DFT results

DFT (PBEsol) run on orthorhombic PtSi₂ (space group Pnnm, No. 58), substitutional gallium on the silicon site (Ga_Si), 1-in-16 replacement finished: ΔE_sub = 0.29 eV
r2SCAN meta-GGA run on tetragonal Ru₂NiB₂ (space group P4/mbm, No. 127), substitutional cobalt on the ruthenium site (Co_Ru), 1-in-16 replacement finished: ΔE_sub = 0.44 eV
SG4 run on monoclinic yttrium niobate, substitutional copper on the niobium site (Cu_Nb), 1-in-4 replacement finished: ΔE_sub = 11.87 eV
HSE06 hybrid DFT run on fluorite-type AuIn₂, substitutional manganese on the gold site (Mn_Au), 1-in-8 replacement (remark: doubtful: it includes the strain energy of another functional's geometry) finished: ΔE_sub = 4.31 eV